Computed values

formula & system & method & remark & ¹⁷O C_Q [MHz] & asymmetry parameter of the nuclear quadrupole interaction \\
\hline
amorphous In-Ga-Zn-O (In:Ga:Zn = 1:1:4) & O atom (neighbours Ga at 1.91 Å (which has 4 O), Ga at 1.98 Å (4 O), Zn at 2.03 Å (4 O), In at 2.29 Å (5 O); 3.05 Å from the defect) at an O vacancy (charge +2; the missing O was bonded to 2 In and 2 Zn; nearest metals Zn at 2.2 Å, Zn at 2.2 Å, Ga at 2.7 Å, In at 2.8 Å and In at 2.9 Å) & r²SCAN & such values missed their lab check; a learned potential made the glass; the sign means little, as η is near 1 & -2.25 & 0.98 \\